{"compound": "ordered In₀.₅Al₀.₅As₀.₅Sb₀.₅", "space_group": "P3m1, trigonal", "system": "Sn_In center (next to 1 As and 3 Sb), 1 in 8", "method": "HSE06", "remark": "doubtful", "energy of substitution [eV]": 1.05}
{"compound": "AgCuS", "space_group": "Cmcm, orthorhombic", "method": "LDA (VWN)", "calculated gap between the highest occupied and lowest unoccupied levels [eV]": 0.078}
{"compound": "KAgF₄", "space_group": "I4/mcm, tetragonal", "system": "O_F center, 3.12% O", "method": "PBEsol", "total spin magnetic moment of the cell [μB]": 1, "largest local spin magnetic moment μ_spin [μB]": 0.773}
{"compound": "TaPd₁₄Cu", "space_group": "P4/mmm, tetragonal", "system": "neutral Cu_Pd center (site 3 of 5), 32-atom cell, from the pure elements", "method": "r²SCAN", "defect formation energy [eV]": 0.03}
{"compound": "Sc₂InN₃", "space_group": "Pmmn, orthorhombic", "system": "(010) surface plane, 6.8 Å film", "method": "HSEsol", "valence band maximum below the vacuum level [eV]": 4.42}
{"compound": "CuTiGe", "space_group": "P63mc", "system": "(11-20) surface, 8.1 Å film", "method": "PBEsol", "surface energy [J/m^2]": 1.81}
{"compound": "Li2PbF6", "space_group": "R3", "system": "Mn substituting for Li (site 1 of 2), 1 in 8", "method": "r2SCAN+rVV10", "total spin magnetic moment of the cell [μB]": 5.926, "largest local spin magnetic moment μ_spin [μB]": 3.904}
{"compound": "NbIr", "space_group": "P4/mmm, tetragonal", "system": "Cd_Nb center, 1 in 16", "method": "r²SCAN", "D(E) averaged from about 0.4 eV below to about 0.4 eV above E_F [states/eV per atom]": 0.768}
{"compound": "CdGeBr4", "space_group": "C2/m", "system": "sheet, 1 layer", "method": "G0W0+BSE", "lowest direct exciton binding energy [eV]": 1.236, "E_X (lowest bright state) [eV]": 4.209}
{"compound": "AgNCO", "space_group": "P21/m", "system": "neutral O vacancy, 32-atom cell", "method": "evGW0@PBEsol", "calculated largest spacing between adjacent energy levels near the Fermi level [eV]": 4.030, "calculated gap between the highest occupied and lowest unoccupied levels [eV]": 4.030}
{"compound": "Mg₂Ga₂S₂Se₃", "space_group": "P3̄m1, trigonal", "system": "isolated sheet, 2 layers", "method": "r2SCAN+D3(BJ)", "electron affinity [eV]": 3.84}
{"compound": "Co₃AsO₈", "space_group": "R3̄m, rhombohedral", "system": "neutral Asᵢ center, 48-atom cell", "method": "r²SCAN", "largest host-atom relaxation distance [Å]": 3.262}
{"compound": "MnCoPd₃Ni₃", "space_group": "P4mm, tetragonal", "system": "Li_Ni center (next to 2 Co, 2 Mn, 6 Ni and 2 Pd), 1 in 12", "method": "PBEsol", "energy of substitution [eV]": 0.10}
{"compound": "marcasite-type RuN₂", "system": "Au_Ru center, 1 in 8", "method": "PBEsol", "D(E) averaged from about 0.4 eV below to about 0.4 eV above E_F [states/eV per atom]": 0.387}
{"compound": "Ta₅Pd", "space_group": "Cmmm, orthorhombic", "method": "PET-MAD-S 1.6 (machine-learned potential)", "lowest zone-center optical phonon frequency (negative if imaginary) [1/cm]": 77.18}
{"compound": "Hf4TaC3N2", "space_group": "Cm", "method": "MGGAC", "D(E) averaged from about 0.4 eV below to about 0.4 eV above E_F [states/eV per atom]": 0.230}
{"compound": "K2Ni4TeSe3", "space_group": "Amm2", "method": "SevenNet-0 (machine-learned potential)", "remark": "doubtful: it relaxed to a cell whose proportions differ from the given one's by over 8%", "ΔE_f [eV per atom]": -0.54}
{"compound": "BS₂", "space_group": "P2₁/c, monoclinic", "method": "TASK", "calculated largest spacing between adjacent energy levels near the Fermi level [eV]": 3.099, "calculated gap between the highest occupied and lowest unoccupied levels [eV]": 3.099}
{"compound": "TbTaO₄", "space_group": "C2/c, monoclinic", "system": "(010) surface plane, 10.9 Å film", "method": "PBEsol", "net magnetization [μB/atom]": 1.00}
{"compound": "ZrSnS₄", "system": "Bi_Sn center in a sheet, 1 in 6", "method": "r²SCAN", "lattice constant a [Å]": 3.690, "cell parameter along the b axis [Å]": 6.472, "z_max − z_min of the atomic positions [Å]": 3.074, "avg. dopant–NN distance (6 neighbors) [Å]": 2.709, "relative variation of the area per atom [%]": 0.967}
{"compound": "Hf₂NbCN₂", "space_group": "I4mm, tetragonal", "system": "Ti_Hf center (next to 4 C and 2 N), 1 in 10", "method": "TM", "D(E) averaged from about 0.4 eV below to about 0.4 eV above E_F [states/eV per atom]": 0.311}
{"compound": "Mo₃Ga₂B₂", "space_group": "Immm, orthorhombic", "method": "PBEsol+DMFT", "largest lasting magnetic moment of any d shell in the paramagnetic regime [μB]": 0.237, "largest unscreened (instantaneous) d-shell local moment [μB]": 1.772, "quasiparticle mass enhancement factor m*/m_b": 1.189}
{"compound": "CaSn₂S₃", "space_group": "I4/mmm, tetragonal", "system": "Bi_Sn center, 1 in 10", "method": "optB88-vdW", "calculated largest spacing between adjacent energy levels near the Fermi level [eV]": 0.488, "calculated gap between the highest occupied and lowest unoccupied levels [eV]": 0.000}
{"compound": "Cr2MoVO6", "space_group": "R3", "system": "neutral Cr vacancy (site 1 of 2), 40-atom cell", "method": "PBEsol", "average outward relaxation of the first-neighbor shell around the defect [Å]": 0.078, "largest host-atom relaxation distance [Å]": 0.185}